First-principles data

With LDA, we obtain for In4Ga2P3As3 [Cm] (-2.25% uniaxial strain along [001]) (remark: doubtful: the gap is so narrow that the bands may be crossed or inverted) a calculated smallest direct gap of 0.101 eV.